First-principles data

## amorphous-phase InGaZnO<sub>4</sub>, O vacancy holding one H (charge 0; as H on metal; the missing O was bonded to 1 In and 3 Zn; nearest metals In at 1.6 Å, Zn at 2.2 Å, Zn at 2.3 Å, Zn at 3.0 Å and In at 3.2 Å)
r2SCAN results
remark: not checked against measurements; a learned potential made the glass; it may ionize in a larger cell; this form is never the stable one in HSE06
In, Ga and H hyperfine-induced ESR width (SD of the full spectrum about its centre): 426.4 mT
rms width of the whole ESR spectrum from In, Ga and H hyperfine coupling with the dominant nucleus omitted: 25.7 mT
spin participation number divided by the number of atoms in the cell (N ≈ 170): 0.049